Calculated properties

Formula, Space group, Case, Theory, Remark, Result
ordered Mg0.4Cd0.6Se, No. 119, "Tb dopant on a Cd site, 4e site at (0, 0, 0.2), most favorable growth conditions for the defect", r2SCAN+rVV10 with HSE06 band edges, -, defect formation energy at the valence band maximum (q = +1) -0.58 eV; defect formation energy at the valence band maximum (q = 0) 1.65 eV
Ba3ZnAl4, Pmmn, "(100) surface, ending in Al over Ba3ZnAl2", r2SCAN, -, directionally averaged tensile surface stress 0.4 N/m
CrMgO4, No. 12, "(0 1 0) slab, outermost layer 2 O (out of 6 O), subsurface Mg, Cr, 4 O (out of 6 O) and Mg2Cr2O4, from the bulk band edges", r2SCAN, -, VBM depth below vacuum 7.5 eV
K4Er3ScO8, R-3m, "K vacancy, site 3a at 0 0 0, in the growth that favours it most", r2SCAN with HSE06 band edges, further charges may be stable, defect formation energy with EF halfway between the VBM and CBM -0.56 eV